First-principles data

[rev-vdW-DF2] reaction Cu(hfac)(cod)* → Cu(cod)* + hfac* on Al-terminated θ-CuAl2(001) precovered with 15.9 Al per nm², 1.83 nm² cell, cod: 1,5-cyclooctadiene, hfac: hexafluoroacetylacetonate (remark: the saddle has no imaginary mode on a rigid slab): transition-state Cu–O bond length for the bond being broken = 2.25 angstrom, ZPE correction to the forward barrier = -0.01 eV